{"compound": "Se3Cl2", "space_group": "P2_1/c, monoclinic", "system": "+2.4% [100] uniaxial strain, lateral dimensions fixed", "method": "r²SCAN+D3(BJ)", "remark": "doubtful", "hole conductivity effective mass (directional harmonic mean) [m₀]": 1.734}
{"compound": "PbGeSSe", "space_group": "Pmn21", "system": "+4.5% shear strain between [001] and [100]", "method": "GGA-PBEsol", "hole conductivity effective mass (directional harmonic mean) [m₀]": 0.491, "elastic strain energy [meV atom⁻¹]": 7.892, "shearing stress [GPa]": 2.428}
{"compound": "CdCs2SeSO6", "space_group": "R3m, rhombohedral", "method": "LAK", "remark": "doubtful", "hole conductivity effective mass (directional harmonic mean) [m₀]": 7.611}
{"compound": "rutile TiO2", "system": "-1.2% (110) biaxial strain", "lab value": "unstrained TiO2 (anatase, I41/amd): hole mass 0.8 m_e", "method": "GGA-PBE", "hole conductivity effective mass (directional harmonic mean) [m₀]": 3.847, "elastic strain energy [meV atom⁻¹]": 5.807, "half-trace of the in-plane stress tensor (compression negative) [GPa]": -7.301}
{"compound": "BeHgCdTe3", "space_group": "P3m1, trigonal", "system": "+1.5% [1-100] uniaxial strain", "method": "PBE+D3(BJ)", "hole conductivity effective mass (directional harmonic mean) [m₀]": 0.131, "elastic strain energy [meV atom⁻¹]": 0.823, "σ (uniaxial, tension positive) [GPa]": 0.612}
{"compound": "M'-TaLuO4", "method": "GGA-PBE", "remark": "doubtful", "hole conductivity effective mass (directional harmonic mean) [m₀]": 1.853}
{"compound": "AlGa5In2N8", "space_group": "Cm, monoclinic", "system": "(100) plane strained biaxially by +4.5%, remaining dimensions unchanged", "method": "GGA-PBE", "hole conductivity effective mass (directional harmonic mean) [m₀]": 0.233, "elastic strain energy [meV atom⁻¹]": 52.97, "half-trace of the in-plane stress tensor (compression negative) [GPa]": 13.30}
{"compound": "WTeMo2O12", "space_group": "P4, tetragonal", "system": "-0.75% (100) biaxial strain", "method": "GGA-PBEsol", "remark": "doubtful", "hole conductivity effective mass (directional harmonic mean) [m₀]": 1.798}